Simulation summary

We ran PBEsol on ordered Sr$_{0.5}$Ca$_{0.5}$Ag in P4/mmm, #123 and found that its compression modulus is 36 GPa.
When Ni$_{3}$Nb in Pmmn, #59 (+2% strain along the [010] axis, no transverse cell relaxation) is calculated with r2SCAN, the mean distance to the closest neighbouring atom is 2.524 Å, the shortest Ni–neighbor distance in the first coordination shell is 2.510 Å and the longest center-to-vertex distance in the Ni coordination polyhedron is 2.698 Å.